- CdCa [Pnma], with the lattice vectors of CaZn: PBEsol near-Fermi-level density of states (DOS, window half-width ≈ 0.2 eV) 0.771 states/eV per atom
- Ga$_{3}$Al$_{2}$N$_{3}$As$_{2}$ [C2], -1.5% equibiaxial strain in (001): HSE06 computed energy band gap 1.80 eV
- WNb$_{2}$HfC$_{4}$ [R3m]: HSE06 formation enthalpy -0.58 eV/atom
- CsBrF$_{6}$ [R$\bar{3}$m]: r2SCAN formation enthalpy -1.62 eV/atom
- SnInCa [P6$_{3}$/mmc], under 2 GPa: r2SCAN near-Fermi-level density of states (DOS, window half-width ≈ 0.2 eV) 0.310 states/eV per atom
- FeMoSrP$_{2}$ [I$\bar{4}$m2]: HSE06 net magnetic moment μ 0.52 μB per atom
- Hf$_{2}$Si$_{2}$CGe$_{3}$ [Cmm2]: SOGGA formation enthalpy 0.11 eV/atom
- NbRu4Al3 [Cmmm], +0.8% biaxial strain in the (100) plane: HISS average volume per atom 13.8 Å3/atom